Calculations on Tl on Ge's site at the intrinsic stacking fault on (111) in Ge [Fd-3m] (charge -1) with HSE06 on r²SCAN geometries (VASP) (remark: not checked against measurements) yield an E_seg at the site nearest the fault plane, negative for binding of -0.034 eV.
Calculations on the Al_Ir defect 0.8 Å beneath the Si-terminated (011) surface of IrSi (axes chosen so that b < a < c) with r²SCAN+rVV10 on rescaled rev-vdW-DF2 geometries (remark: the same calculation in rev-vdW-DF2 missed its lab check on pure metals; reference state: a whole plane shifted sideways, so it may depend on the slab's size) yield an energy of segregation from the corresponding site 3.5 Å deep to this site (negative if favorable) of -0.23 eV.